[r2SCAN] LaFeP (space group P4/nmm) (remark: The state that began with all its spins parallel has moments of quite other sizes, and lies 63 meV per spin above this order in r2SCAN+rVV10, which is far less than in the model. So its spins don't follow the model, and none of these values can be relied on): Neel temperature = 277 K, minimum magnon velocity v_min = 71 km/s
[HSE06] glassy Hf–Si–O (16.7 at.% Hf, 16.7 at.% Si and 66.7 at.% O), Ni_{Si} defect, mean of the individual site values (remark: this method failed its lab check; a learned potential made the glass): defect U_eff, charge state -2 = 3.00 eV